Calculated properties

When gaseous W(CF3)F5⁻ (doublet, anion of: pentafluoro(trifluoromethyl)tungsten) is calculated with ωB97X-D3(BJ), the lowest Hirshfeld spin population on one lone F on the central W is 0.00 and the highest Hirshfeld spin population on one lone F on the central W is 0.07.
We ran RPBE on r2SCAN geometries on the recoil ejection of Ge(SH) from the surface of Ge(100)-(2×1), with one SH and one H on each dimer, and every SH on the same side of the row (Ge(SH) with 3 Ge-Ge bonds to the surface given a translational kick straight out along the normal, its Ge starting 2.38 Å under the highest atom, in a 1.28 nm² cell at 0 K) (remark: the same calculation in r2SCAN missed its lab check on differences between elements' cohesive energies) and found that its frozen-atom removal energy (to take neutral Ge(SH) far away with every atom frozen) is 3.95 eV.
When the reaction MoO(OH)Br2* + H* → MoOBr2* + H2O* on the Mo(110) surface is calculated with harmonic transition-state theory on RPBE//rev-vdW-DF2 (remark: only an estimate, as no saddle converged; further bonds break past the saddle), the log10 of the forward rate constant in s⁻¹ (200 °C, per site at unit coverages) is -0.2, the log10 of the forward rate constant in s⁻¹ (300 °C, per site at unit coverages) is 2.1, the log10 of the forward rate constant in s⁻¹ (400 °C, per site at unit coverages) is 3.7 and the log10 of the backward rate constant in s⁻¹ (300 °C, per site at unit coverages) is 10.6.
When the gas-phase ion-pair dissociation e⁻ + CoF3 → CoF2⁺ + F⁻ + e⁻ is calculated with B2GP-PLYP-D3(BJ)//ωB97X-D3(BJ) (remark: not checked against measurements), the thermochemical threshold energy at 0 K is 10.76 eV.
We ran r2SCAN+rVV10 on the reaction O-H* + Hf(MeCp)2Me2 → O-Hf(MeCp)2Me* + CH4 (Hf(MeCp)2Me2 = dimethylbis(methylcyclopentadienyl)hafnium) on a-Al2O3 (7.2 OH/nm²) (2.22 nm² supercell) (remark: one patch of a glass that a learned potential made; the slab has a lower form) and found that its length of the new Hf-O bond in the product is 1.93 Å.
We ran harmonic transition-state theory on optB88-vdW//rev-vdW-DF2 on the dissociation of adsorbed Cp into adsorbed cyclo[CCHCHCHCH] and an adsorbed H atom on Co(0001) (remark: the same calculation in rev-vdW-DF2 missed its lab check on barriers) and found that its log10 of the forward rate constant in s⁻¹ (200 °C) is 2.5, its log10 of the forward rate constant in s⁻¹ (300 °C) is 4.5, its log10 of the forward rate constant in s⁻¹ (400 °C) is 5.8 and its log10 of the backward rate constant in s⁻¹ (300 °C, per site at unit coverages) is 9.2.
We ran ωB97X-D3(BJ) on gaseous RhH(C2H4)2(acac)(OH) (acac: acetylacetonate) and found that its dipole moment is 3.83 D.
When the reaction AlH2(N(CH3)2)* → AlH(N(CH3)2)* + H* on Al-terminated θ-CuAl2(001) is calculated with harmonic transition-state theory on r2SCAN+rVV10//rev-vdW-DF2 (remark: the same calculation in rev-vdW-DF2 missed its lab check on barriers), the log10 of the forward rate constant in s⁻¹ (200 °C) is 5.0, the log10 of the forward rate constant in s⁻¹ (300 °C) is 6.4, the log10 of the forward rate constant in s⁻¹ (400 °C) is 7.4, the log10 of the backward rate constant in s⁻¹ (300 °C, per site at unit coverages) is 9.1 and the log10 of the reaction probability per collision from the gas (300 °C) is 0.0.